amorphous gallium-zinc oxide (1:1 Ga:Zn), O atom (bonded to 1 Ga and 3 Zn; 3.61 Å from the defect) at an O vacancy holding one H (charge +1; as H on metal; the missing O was bonded to 1 Ga and 3 Zn; nearest metals Zn at 2.0 Å, Zn at 2.0 Å, Ga at 2.1 Å, Zn at 2.1 Å and Ga at 3.2 Å)
functional: LAK on r²SCAN geometries
remark: such values missed their lab check; a learned potential made the glass; the sign means little, as η is near 1
¹⁷O quadrupolar coupling constant C_Q: -2.74 MHz

monoclinic gallium oxide, antimony on the gallium site, on Ga bonded to 6 O at 2.00 Å on average, magnetization 1 μB per cell at charge +1 and 0 μB per cell at charge 0
functional: HISS
remark: one charge is never the lowest (negative U); the host also self-traps holes; such barriers missed their lab check, and real ones can be far lower
classical activation energy for hole capture at charge 0, from the CC diagram: 1.50 eV
non-radiative hole-capture barrier by Marcus theory, starting from charge state 0: 1.24 eV

an O vacancy near the interface of orthorhombic Hf0.5Zr0.5O2(100) on amorphous SiO2, 0.6 Å into the amorphous SiO2 from interface 1, total charge +2, reaction: H in the O vacancy + H on a nearby anion → the vacancy + H2
functional: r²SCAN + transition-state theory with a kT/h prefactor
remark: one path at one site in one model; more than one step, with one saddle converged; not checked against measurements
order of magnitude, log10(k/s⁻¹), of the forward rate with zero-point vibrational energy correction at 125 °C: -12.8
order of magnitude, log10(k/s⁻¹), of the forward rate with zero-point vibrational energy correction at 400 °C: -2.0

one chlorine atom on free-standing monolayer hexagonal BN with a B monovacancy whose 3 surrounding atoms are replaced by O, at the saddle point for passage through the sheet
functional: RPBE-D3(0) on r²SCAN+rVV10 geometries
remark: bonds of the sheet break open
total spin moment M_s: 1 μB

cubic ordered Ga0.25Al0.75P (space group P-43m, no. 215), zinc at an interstitial site, ordered alloy
functional: hybrid DFT (HSE06)
Zn–P nearest-neighbour bond length for charge +2: 2.39 Å

amorphous In-Zn oxide (In:Zn = 2:1), In atom (bonded to 5 O; 3.92 Å from the defect) at interstitial H (charge -1; as H on metal; nearest metals In at 1.9 Å, In at 2.0 Å, In at 2.2 Å, In at 3.0 Å and Zn at 3.3 Å)
functional: DFT (r2SCAN)
remark: not checked against measurements; a learned potential made the glass; usually not the lowest form at this charge; includes a lasting rearrangement of the glass; without the cell's charged background, about 0.2 eV higher per unit of positive charge; with the core hole its sign may differ
ΔE_B(In 1s, initial state) with respect to the pristine-film In average: 0.00 eV
initial-state indium 1s core-electron binding energy minus that of the same atom without the defect: 0.03 eV

OSG network (SiCOH) of composition Si30C10O55H30 with a third as many CH3 groups as silicon atoms, reaction Si-O + H2S → Si-SH + H-O of one molecule with one Si-O bond, attack on Si bonded to 4 O, cleaving one typical 1.62 Å bond to O that bridges 2 Si at 136°
functional: r²SCAN on r²SCAN+rVV10 geometries
remark: not checked against measurements; the glass is a bond-switching model
energy of the unreacted molecule adjacent to the bond vs. the isolated molecule and guest-free glass: -0.16 eV

rupture of the silicon–carbon bond of the low-k organosilicate model compound Si(OH)3-CH3 by HF in an aqueous medium, cluster-continuum, 1 added explicit waters, etchant at 1 M, addition–elimination via an adduct
functional: r²SCAN-D4/SMD//B3LYP-D4
remark: this method missed its lab check
Gibbs free energy of the reactant complex relative to the separated reactants at 25 °C: 13.3 kJ mol⁻¹
Gibbs free energy change at 25 °C from the separated reactants to transition state 1 (Si-F bond-forming step): 163.0 kJ mol⁻¹
G_rel of the intermediate (adduct, 25 °C, separated reactants as reference): 140.6 kJ mol⁻¹
relative free energy of TS2 at 25 °C (Si-C cleavage and H transfer, separated reactants taken as zero): 144.8 kJ mol⁻¹
Gibbs energy ΔG of the post-reactive complex relative to the reactants at infinite separation (25 °C): -97.7 kJ mol⁻¹

pristine CoSi2(111) slab with Si-Co-Si trilayer termination after S adsorption at 16.4 per nm², 1.10 nm² surface cell
functional: r²SCAN+rVV10
remark: a rebuilt layer, which a real surface needn't reach
work function: 5.35 eV
modification-induced work function change, ΔΦ: 0.02 eV

interstitial O near the interface of Hf0.5Zr0.5O2/SiO2 on Si(001), 0.6 Å into the Si from interface 1, the upper (001) face of Si against SiO2, bonded to 2 Si at charge 0, bonded to 2 Si at charge -2
functional: TASK
remark: one site in one model; a metastable level in HSE06; its rebonding leaves an atom further out short of a bond; not converged with the cell's size; its depth differs with its charge; the same calculation in HSE06 missed its lab check
energy of the -1/-2 charge transition level above the valence-band maximum of silicon: 0.80 eV

short-circuited W(110)/Pca2_1-Hf0.5Zr0.5O2(001)/W(110) heterostructure, 8 cation planes thick, ordered alloy, bcc W strained to fit the film, abrupt single-domain model, polarization counted from cubic fluorite, with Ti in place of the metal of the electrode's first plane at its top interface, at the bottom electrode
functional: TASK on r²SCAN+rVV10 geometries
remark: the same calculation in r2SCAN+rVV10 missed its lab check; a band edge is near the Fermi level in r2SCAN+rVV10, so carriers may spill into the film; electrons in the film probably pin an interface's barrier; includes any change in the interface's bonding
Φ_n(P away from electrode) − Φ_n(P toward electrode): -0.76 eV

single Pt atom adsorbed on monolayer 1T-PtS2
functional: r²SCAN+rVV10
distance to the closest S atom at the energetically most favorable site: 2.22 Å
elevation above the unadsorbed surface's outermost atom at the energetically lowest site: 1.47 Å
Bader charge at the lowest-energy site: 0.08 e
adatom spin moment magnitude (Hirshfeld) at the preferred adsorption site: 0.00 μB

W(C6H6)2(g) + 6 HCHO(g) → W(s) + 6 C2H2(g) + 6 CO(g) + 6 H2(g)
functional: RPBE//rev-vdW-DF2
remark: this method missed its lab check, putting depositions too far uphill
electronic contribution to the reaction energy: 12.44 eV
Gibbs free energy change at 200 °C for gaseous reactants and products each at 1 bar: 3.07 eV
Gibbs free energy change at 300 °C for gaseous reactants and products each at 1 bar: 1.44 eV
Gibbs free energy change at 400 °C for gaseous reactants and products each at 1 bar: -0.21 eV

the aqueous reaction H2O + Si(OH)3(Ge(GeH3)3) → Si(OH)4 + GeH(GeH3)3, undissociated molecules at 1 mol/L in pure water, no explicit solvent
functional: ωB97M-V/C-PCM//B3LYP-D4
remark: checked against only a few measurements
Gibbs free energy change for the reaction at 25 °C: -108.0 kJ mol⁻¹

dissociation of adsorbed CH3CH2OH into adsorbed CH3CHOH and H on Mo(110) at an EtCp precoverage of 2.3 nm⁻², surface cell area 1.75 nm²
functional: rev-vdW-DF2
remark: not checked against measurements
reaction energy at infinite separation of the adsorbed species: -0.57 eV

corundum (alumina), chlorine on the oxygen site next to germanium on the aluminum site, charge -1, spin 1/2, about C1 symmetry, nucleus: Ge with 3 O at 2.01 to 2.10 Å and 1 Cl at 2.65 Å, part of the defect and with the most spin
functional: hybrid DFT (HSE06)
e²qQ/h of ⁷³Ge: 155 MHz
η_Q: 0.11
integrated spin magnetization in the atom's Voronoi volume: 0.540 electrons
l = 0 projected spin population in the atom's PAW sphere: 0.007 electrons
atomic p spin population ρ_p (PAW sphere): 0.386 electrons
N_d↑ − N_d↓ in the atom's PAW sphere: 0.004 electrons

clean (100)-oriented TiN surface, C atom (in C11H10Co2O5; bonded to O and Co; one of 4 alike) of the adsorbed product of the step CCTBA → CO* + C11H10Co2O5* (CCTBA dissociates at its Co-C bond), surface coverage 0.86 nm⁻²
functional: RPBE ΔSCF on r²SCAN+rVV10 geometries
remark: not checked against measurements; the product may have lower forms
core-level C 1s binding-energy shift (relative to C bonded to O and Co in gaseous CCTBA, a mean over 6 such atoms, after adding the adsorbate-free surface's work function): -4.40 eV

P63mc 4H-SiC with 1.56% substitution of C by Te (7.6×10²⁰ cm⁻³), neutral dopants in a periodic cell, on a hexagonal site adjacent to 4 Si, pure-host r2SCAN lattice, site symmetry m, spin-orbit coupling excluded
functional: HSE06 on r²SCAN geometries
remark: not checked against measurements; another form is close in energy, and other methods may prefer it; the valence band edge is ill-defined
computed mean energy of the lowest impurity band in the gap above the valence band edge: 0.09 eV
computed bottom of the lowest-lying impurity band within the bandgap, relative to the VBM: -0.15 eV
computed upper edge of the lowest impurity band in the forbidden gap relative to the valence-band top: 0.30 eV
occupancy of the lowest-energy impurity band lying in the gap: 100 %
fraction on Te of the lowest impurity band in the gap: 20 %
Te-neighbor fraction of the lowest IB in the gap: 5 %

V_O in a-Sn-Zn-O (Sn:Zn = 1:1)
functional: HISS
remark: a learned potential made the glass; not checked against measurements; some of its traps are shallow in r2SCAN, and may ionise in a larger cell
site-to-site standard deviation of the +2/0 thermodynamic transition level: 0.40 eV
standard deviation among sites of the charge-state transition level (+2/0), after any energetically downhill hop in either charge state: 0.34 eV
std. dev. over sites of the (+2/0) charge-state transition level, both charges at a fixed site: 0.28 eV

HfZrO4 (space group Pc), interstitial N, net spin 0 μB at charge +3 and 1 μB at charge +2, in a metastable form at charge +2
functional: HISS
remark: such values missed their lab check
classical (Franck-Condon) emission energy for radiative electron capture at charge +3: 0.27 eV

SiC (space group P63mc), cleavage through a sheet of interstitial H in the (0001) plane, 4H polytype, 6.1 H per nm² or 1 per 2 primitive cells of the plane, neutral cell, cut between atomic planes 1.89 Å apart, with Si outermost on one side and C on the other
functional: HSE06 on r²SCAN geometries
remark: not checked against measurements; may depend on the slab's thickness
change in relaxed ideal work of fracture per H atom (energy at the new surface minus that in the bulk, negative if embrittling): -5.14 eV
relative shift of the relaxed separation work from the pure-crystal value: -69.5 %
relaxed cleavage energy (sum over both faces): 2.20 J m-2

reaction Al(C2H5)(Cp)* → Al(Cp)* + C2H5* on Al/Cu-terminated η2-CuAl(001) (axes b < c < a)
functional: rev-vdW-DF2
TS Al···C distance (bond cleavage): 2.67 Å
abs(ν_imag) at the TS, rigid slab: 49 1/cm
net Bader charge on the adsorbate in the activated complex: -0.71 e
zero-point energy contribution to the forward activation barrier: 0.02 eV

surface reaction Mo(CO)6* → Mo(CO)5* + CO* over Si-terminated tetragonal MoSi2(112) pre-covered by 6.1 Cl atoms per square nanometre, surface cell area 1.65 nm²
functional: optB88-vdW//rev-vdW-DF2
remark: the same calculation in rev-vdW-DF2 missed its lab check on clean surfaces' barriers; the surface itself rearranges; the search may have missed a lower arrangement of the layer; may include a further rebuilding of the surface
activation energy (E_a) relative to the adsorbed reactant state: 1.55 eV
transition-state energy relative to the gas-phase reactant: 0.84 eV

reaction Hf(N(CH3)2)3Cp(g) + 1/3 Si3H8(g) → HfSi(s) + 4 C2H4(g) + 3 HCN(g) + 10/3 H2(g)
functional: optB88-vdW//rev-vdW-DF2
remark: this method missed its lab check, putting depositions too far uphill
electronic contribution to the reaction energy: 8.08 eV
Gibbs free energy change at 200 °C for gaseous reactants and products each at 1 bar: 0.95 eV
Gibbs free energy change at 300 °C for gaseous reactants and products each at 1 bar: -0.34 eV
Gibbs free energy change at 400 °C for gaseous reactants and products each at 1 bar: -1.62 eV

α-cristobalite SiO2(101) with 4.9 single silanols per nm², reaction O-H* + Si2Cl6 + NMe3 → O-Si(SiCl3)Cl2* + NMe3·HCl (first ligand exchange; SiCl3 = trichlorosilyl), 1.63 nm² cell
functional: r²SCAN+rVV10
remark: not checked against measurements; other bonds change too
ΔE_rxn (separated reactants → separated products): -1.32 eV
energy change on going from infinitely separated reactants to surface-bound products, before any desorb: -2.73 eV
desorption energy of the gaseous byproduct: 1.41 eV

amorphous oxide with a metal composition of In:Ga:Zn = 1:4:1, O atom (bonded to 2 In and 1 Ga at 1.83 to 2.15 Å), defect-free, melt-quenched sample 8
functional: r²SCAN with semicore states
remark: such values missed their lab check; a learned potential made the glass
¹⁷O quadrupolar coupling constant C_Q: 4.84 MHz

N2H4* + F* → NH2NH* + HF* on Ir(211) (12.8 F/nm² precoverage), surface cell area 1.09 nm²
functional: RPBE//rev-vdW-DF2
remark: the layer rearranges into a higher form than its reference, and a lower one may exist; it binds differently on the clean surface
transition-state destabilization relative to the clean surface, both energies referenced to the gas (positive = less stable): 0.78 eV

polar o-phase (Pca21) HfO2 (100) film with 6 layers of metal ions and vacuum on both sides, polar axis along c, 2 NH3 adsorbed on each surface per 25 Å² cell
functional: PBEsol on r²SCAN+rVV10 geometries
remark: not checked against measurements; the bare film is only metastable; it may have no barrier to the lower form; only metastable
ΔE per adsorbed NH3 with respect to the clean film (negative when adsorption is favored): -0.913 eV

a free-standing (11-20) film of 10 cation layers cut from wurtzite (P63mc) ZnO, with 1 × (O replaced by 2 Cl) on each face per 29 Å² cell
functional: r²SCAN+rVV10
remark: not checked against measurements
effective coordination number (ECN) in cation layer 1 from the surface, top and bottom averaged: 3.9
effective coordination number (ECN) in cation layer 2 from the surface, top and bottom averaged: 3.9
effective coordination number (ECN) in cation layer 3 from the surface, top and bottom averaged: 4.0
effective coordination number (ECN) in cation layer 4 from the surface, top and bottom averaged: 4.0
effective coordination number (ECN) in cation layer 5 from the surface, top and bottom averaged: 4.0

rock-salt SrO with 2 Be for Sr in 16 formula units, one quasi-random cell, stress-free
functional: DFT (LDA)
remark: not checked against measurements
E − [0.875 E(rs-SrO) + 0.125 E(wz-BeO)]: 208.6 meV per formula unit

clean Cu(100) single-crystal surface, ordered monolayer of the phosphonic acid C12H24F3O3P (R-PO(OH)2 → RPO3H* + ½ H2, R = 12,12,12-trifluorododecyl), packing density 3.16 molecules/nm², 1 per supercell
functional: optB88-vdW on rev-vdW-DF2 geometries
remark: not checked against measurements
SAM formation energy per molecule vs the unfunctionalized surface and gas-phase precursor (negative if exothermic): -3.04 eV

perovskite BaTiO3 with 2 N for O and 1 O vacancy in 8 formula units, lowest arrangement found, stress-free, space group P1, pseudocubic axes a ≤ b ≤ c, single domain at 0 K and fixed strain
functional: DFT (LDA)
remark: the same calculation in r2SCAN+rVV10 missed its lab check; a very soft mode makes the permittivity uncertain along one axis; functionals disagree over twofold along one direction; the cell is polar, so this may be a frozen ferroelectric's response
mean zero-frequency dielectric permittivity ε(0): 319
a-axis static dielectric constant: 830
b-axis static k value: 80.6
c-axis static dielectric constant: 49.4